At the r2SCAN level, the (010) surface of Mg5Pd6Si (Cmmm) shows a WF of 4.12 eV.

At the r2SCAN+D4 level, NbS3-I shows a modulus of rigidity of 26 GPa and an elastic modulus of 65 GPa.

At the r2SCAN+rVV10 level, Al2Ge5O13 (C2/c) shows a modulus of rigidity of 147 GPa and an elastic modulus of 371 GPa.

At the r2SCAN level, Ni3Pd (Pmma) shows an E_f of 0.03 eV/atom.

According to r2SCAN, the (110) surface of MnCo2As (Fm-3m) has a WF of 4.44 eV.

At the r2SCAN level, the (11-20) surface of B14O (R3m) shows a γ_surf of 2.00 J/m2.

At the r2SCAN level, the (001) surface of Ca2MgMoO6 (P21/c) shows a γ_surf of 1.27 J/m2.

According to an estimate of Ce³⁺'s light (r2SCAN+U ΔSCF and a learned potential's force constants), Li2SrSiO4 (P3121) has a Ce(III) luminescence Stokes shift (est.) of 0.25 eV and an est. emission FWHM per band (Ce³⁺ doublet, 300 K) of 214 meV.

At the r2SCAN level, MgPt2Si (P63/mmc) shows a ρ_calc of 11.57 g cm⁻³, an E_compound − E_competing phases of 45 meV atom⁻¹, an E_coh per atom of 5.23 eV/atom and a N(EF) of 0.33 per eV per atom.

At the r2SCAN+U level, CuMg8Mn7O24 (P-1) shows a calculated energy band gap of 0.00 eV.

According to PBEsol, ThPdSiO (P4/nmm) has a V/N of 16.7 Å^3/atom.

At the r2SCAN level, Ti2GeSi3 (Pmmn) shows a ρ_calc of 4.77 g cm⁻³, an E_compound − E_competing phases of 45 meV atom⁻¹, an E_coh per atom of 5.04 eV/atom and a N(EF) of 0.25 per eV per atom.

According to r2SCANh, KSn2I4Br (Cmcm) has a calculated smallest valence-to-conduction band separation at the same k-point of 1.94 eV, a ρ_calc of 3.87 g cm⁻³ and an E_compound − E_competing phases of 43 meV atom⁻¹.

According to HSE06, K2AgSb (Cmcm) has a calculated smallest valence-to-conduction band separation at the same k-point of 1.95 eV.

According to HSE06+D3, Bi2Se2S (Pnma) has a calculated smallest valence-to-conduction band separation at the same k-point of 1.42 eV, a calculated Eg (with SOC) of 0.92 eV, a ρ_calc of 7.95 g cm⁻³ and an E_compound − E_competing phases of -2 meV atom⁻¹.

At the PBEsol level, LaRh2B2 (I4/mmm) shows a magnetic moment per atom of 0.00 μ_B/atom.

According to HSE06, Ag2CuPS4 (P-421m) has a V/N of 20.4 Å^3/atom.

At the r2SCAN level, W2Ru4PdBeB2 (P4/mbm) (non-spin-polarized) shows an E_f of -0.22 eV/atom.

According to r2SCAN, the (001) surface of Cu3O (I-4m2) (slab: large) has an energy of hydrogen adsorption with the regularized-restored SCAN (r²SCAN) functional of 0.05 eV, an energy of oxygen adsorption with the regularized-restored SCAN (r²SCAN) functional of 2.12 eV and a hydrogen adsorption energy minus oxygen adsorption energy with the r2SCAN meta-GGA functional of -2.07 eV.

According to HSE06+D3, HgCdGeS4 (Pc) has a calculated smallest valence-to-conduction band separation at the same k-point of 2.44 eV, a calculated Eg (with SOC) of 2.44 eV, a ρ_calc of 5.38 g cm⁻³ and an E_compound − E_competing phases of 0 meV atom⁻¹.

At the r2SCAN+U level, ordered W0.5Mo0.5O3 (P-6) shows a magnetic moment per atom of 0.00 μ_B/atom.

At the PBEsol level, the (11-21) surface of MgSi4C4O (P3m1) (remark: may be polar) shows a γ_surf of 2.94 J/m2.

According to r2SCAN, Ba8RuTa15O48 (P312) has a V/N of 15.6 Å^3/atom.

At the r2SCAN level, AcI3 (P63/m) shows an E_f of -1.85 eV/atom.

At the r2SCAN level, ZnGaPS (Pmn21) shows an E_f of -0.72 eV/atom.

According to r2SCAN, the (0001) surface of Ta4Ag3Al4C2 (R3m) (remark: on (0001), next to Ag) has a kinetic barrier to dissociation of surface-bound H2O with the r2SCAN meta-GGA of 1.50 eV, a DFT-r2SCAN reaction barrier for H2O dissociation starting from the free molecule and clean surface of 1.21 eV, an EFS(H2O dissociation, adjacent fragments, r²SCAN) of 0.57 eV and a r2SCAN transition-state energy for H2O dissociation of 1.21 eV.

At the r2SCAN level, the (01-12) surface of CoAlO3 (R3c) shows a H2O adsorption energy at a metal or metalloid cation site of -1.44 eV, a NH3 adsorption energy at a metal or metalloid cation site of -1.91 eV and a relative energy of adsorption ΔEad(H2O) − ΔEad(NH3) at a surface metal or metalloid ion of 0.47 eV.

According to r2SCAN, Zr7TiNi8BAs7 (Cm) has a modulus of rigidity of 80 GPa and an elastic modulus of 207 GPa.

At the r2SCAN+D4 level, HfTaSe4 (P2/m) shows a magnetic moment per atom of 0.00 μ_B/atom.

According to r2SCAN, the (100) surface of W2Mn4Fe8Si4Bi5 (Cmmm) has a WF of 4.35 eV.

According to r2SCANh, Ge23N32Te (R-3m) (non-spin-polarized) has a ρ_calc of 6.65 g cm⁻³.

At the r2SCAN level, HgTeO3 (P-1) shows an E_f of -0.84 eV/atom. In experiments on HgTeO3 (phase not stated), the formation enthalpy is -441.62 kJ/mol.